amorphous InGaZnO4 quenched at 270 K/ps, O atom (bonded to 1 In, 1 Ga and 1 Zn; 3.55 Å from the defect) at an O vacancy (charge 0; the missing O was bonded to 1 In, 2 Ga and 1 Zn; nearest metals In at 1.2 Å, Ga at 1.7 Å, Ga at 2.3 Å, Zn at 2.6 Å and In at 3.6 Å) by DFT (r2SCAN) (remark: not checked against measurements; a learned potential made the glass; with the core hole its sign may differ) => initial-state O 1s binding-energy shift (relative to its element's mean in the defect-free film) 0.14 eV, initial-state O 1s binding-energy shift (relative to the same atom without the defect) 0.34 eV